Calculated properties

V3Sn (No. 223) (at 300 K) was studied in DFT (r2SCAN), where its phonon frequency below which 50% of the heat is carried equals 75 cm^-1 and its phonon frequency below which 90% of the heat is carried equals 201 cm^-1.

BaAu2S2 (No. 141) (at 300 K) was studied in r2SCAN+rVV10, where its phonon frequency below which 50% of the heat is carried equals 34 cm^-1 and its phonon frequency below which 90% of the heat is carried equals 72 cm^-1.

Sr2MnZrS5 (No. 36) (at 300 K) was studied in DFT (r2SCAN), where its phonon frequency below which 50% of the heat is carried equals 42 cm^-1 and its phonon frequency below which 90% of the heat is carried equals 137 cm^-1.

Within DFT (r2SCAN), Ca2(CN2)F2 (No. 164) (at 600 K) is found to have a phonon frequency below which 50% of the heat is carried of 115 cm^-1 and a phonon frequency below which 90% of the heat is carried of 237 cm^-1.

Within r2SCAN+U, GaCrWO6 (P42nm) (at 600 K) is found to have a phonon frequency below which 50% of the heat is carried of 66 cm^-1 and a phonon frequency below which 90% of the heat is carried of 218 cm^-1.

CuMoTeO6 (P21212) (at 300 K) was studied in r2SCAN+rVV10, where its phonon frequency below which 50% of the heat is carried equals 50 cm^-1 and its phonon frequency below which 90% of the heat is carried equals 210 cm^-1.

GaOCl (Pmmn) (at 600 K) was studied in r2SCAN+rVV10, where its phonon frequency below which 50% of the heat is carried equals 61 cm^-1 and its phonon frequency below which 90% of the heat is carried equals 253 cm^-1.

Within r2SCAN+rVV10, YSbSe3 (P21/m) (at 300 K) is found to have a phonon frequency below which 50% of the heat is carried of 32 cm^-1 and a phonon frequency below which 90% of the heat is carried of 90 cm^-1.